First-principles data

We ran PBEsol+SOC on a neutral Sc antisite on the K site (site 1 of 2) in K3ScCl6 [R-3, rhombohedral] (supercell size: 30 atoms) and found that its total magnetization of the cell is 2 μ_B, its maximum local spin moment is 0.664 μ_B and its largest orbital moment magnitude on any atom is 0.021 μ_B. When a Hf substitutional on Zr (site 1 of 2) in MgZr6Sn [P-6m2, hexagonal] (on 1 of 18 sublattice sites) is calculated with SevenNet-0 (machine-learned potential), the substitution energy E_sub is 0.08 eV. We ran r2SCAN+rVV10 on a Pb substitutional on Ti in CaTiF5 [C2/c, monoclinic] (doped with 16.7% lead) and found that its calculated highest occupied to lowest unoccupied eigenvalue gap is 0.000 eV. When a neutral missing Ni atom in Mg2Ni3B [R-3m, rhombohedral] (supercell size: 24 atoms) is calculated with LDA, the electronic density of states near the Fermi level (within about 0.4 eV) is 0.520 states/eV per atom. We ran PBEsol on RbAg2Cl3 [Immm, orthorhombic] and found that its directional harmonic mean hole mass ⟨1/m_h*⟩⁻¹ is 0.955 m_0, its G_Hill is 7.73 GPa, its VRH-averaged elastic modulus E is 21.22 GPa, its Hill-averaged Poisson ratio is 0.373 and its longitudinal sound speed in the polycrystalline material is 2.953 km/s. We ran PBEsol on the (110) face of TiNbMo2 [Fm-3m, cubic] (8.9-Å-thick slab) and found that its electronic density of states near the Fermi level (within about 0.2 eV) is 1.031 states/eV per atom. When a Re substitutional on Sn (6-fold site) in Pt2Sn3 [P63/mmc, hexagonal] (doped with 16.7% rhenium) is calculated with LDA, the electronic density of states near the Fermi level (within about 0.4 eV) is 0.470 states/eV per atom, the spin polarization around the Fermi energy is -0.24 %, the total magnetization of the cell is 1.398 μ_B and the maximum local spin moment is 1.083 μ_B. We ran r2SCAN+D3(BJ) on a sheet of Y2CI2 [P-3m1, trigonal] (1 layer thick) and found that its directional harmonic mean hole mass ⟨1/m_h*⟩⁻¹ is 0.379 m_0.